{"formula": "Cs1 O2 Sb1", "sg": "C2/c", "xc": "DFT (r2SCAN)", "maximum phonon wavenumber [cm^-1]": 654, "highest long-wavelength LO phonon frequency ωLO [cm^-1]": 654, "average phonon wavenumber [cm^-1]": 244, "Debye temp. (from avg. phonon frequency) [K]": 469, "largest frequency gap in the phonon band structure [cm^-1]": 60, "vibrational zero-point energy [meV atom⁻¹]": 45.5}
{"formula": "Ba4 Ni1 O6", "sg": "R-3c", "xc": "r2SCAN+U", "maximum phonon wavenumber [cm^-1]": 507, "highest long-wavelength LO phonon frequency ωLO [cm^-1]": 505, "average phonon wavenumber [cm^-1]": 251, "Debye temp. (from avg. phonon frequency) [K]": 481, "largest frequency gap in the phonon band structure [cm^-1]": 10, "vibrational zero-point energy [meV atom⁻¹]": 46.7}
{"formula": "Nd1 S6 Y3", "sg": "P2_1/m", "xc": "DFT (r2SCAN)", "maximum phonon wavenumber [cm^-1]": 364, "highest long-wavelength LO phonon frequency ωLO [cm^-1]": 364, "average phonon wavenumber [cm^-1]": 193, "Debye temp. (from avg. phonon frequency) [K]": 370, "largest frequency gap in the phonon band structure [cm^-1]": 0, "vibrational zero-point energy [meV atom⁻¹]": 35.9}
{"formula": "Ba1 Li2 Mg1 O8 P2", "sg": "P-3", "xc": "DFT (r2SCAN)", "maximum phonon wavenumber [cm^-1]": 1112, "highest long-wavelength LO phonon frequency ωLO [cm^-1]": 1112, "average phonon wavenumber [cm^-1]": 465, "Debye temp. (from avg. phonon frequency) [K]": 893, "largest frequency gap in the phonon band structure [cm^-1]": 320, "vibrational zero-point energy [meV atom⁻¹]": 86.5}